GeV2C2Sn in P3m1
functional: RPA@PBEsol
remark: doubtful: it includes the strain energy of another functional's geometry
formation energy per atom: 0.65 eV/atom

Ca2SSe in R-3m
functional: DD-PBE0
theoretical lowest direct band-gap energy E<sub>dir</sub>: 4.227 eV

monoclinic Bi<sub>2</sub>Ba<sub>2</sub>O<sub>5</sub> in P2<sub>1</sub>/c, #14
functional: r²SCAN
lowest zone-center optical phonon frequency (negative if imaginary): 41.70 cm-1

A15 Nb3Ge in Pm-3n, -0.75% uniaxial strain along [110]
functional: r²SCAN
remark: doubtful: the cells may differ in a second way, such as a distortion that only some of them made, so their differences needn't come from the stated change
min. Ge–1NN distance: 2.872 Å